DFT results

Crystal, Symmetry, System, Method, Remark, Result
CoSi2, Fm-3m, Bi on Co's site, r2SCAN, not checked against measurements, dissolution energy of Bi with elemental bulk Bi and Co as reference states 5.23 eV
low quartz (SiO2), -, "defect pair of a Zr-on-Si substitution and a F-on-O substitution, charge 0, spin 1/2, about C1 symmetry, nucleus: Zr with 3 O at 1.92 to 1.95 Å and 1 F at 2.24 Å, part of the defect and with the most spin", DD-PBE0 on HSE06 geometries, "not checked against measurements; this charge is never the stable one; the sign means little, as η is near 1", quadrupolar coupling constant of ⁹¹Zr -43.4 MHz
amorphous In2O3, -, "O atom (bonded to 4 In; 3.48 Å from the defect) at interstitial H (charge -1; as a hydroxyl; nearest metals In at 2.5 Å, In at 2.7 Å, In at 2.9 Å, In at 2.9 Å and In at 3.1 Å)", LAK on r2SCAN geometries, "such values missed their lab check; a learned potential made the glass; the structure isn't a minimum in HSE06; it may ionize in a larger cell; metals trap two of the electrons, and in HSE06 such forms are almost never as stable as charge +1", ¹⁷O NMR quadrupolar coupling parameter C_Q 2.66 MHz
HfZrO4, "Pc, No. 7", "defect pair of a Ga-on-Hf substitution and an Al-on-Zr substitution, polar orthorhombic phase, Hf and Zr in alternate (001) planes, charge -1, spin 1/2, about C1 symmetry, nucleus: Al with 6 O at 1.92 to 2.00 Å, part of the defect, 1.95 Å from the atom with the most spin", DD-PBE0 on HSE06 geometries, this charge is never the stable one, ²⁷Al quadrupolar coupling constant 2.85 MHz; spin-up minus spin-down electron count in the atom's Voronoi cell -0.007 electrons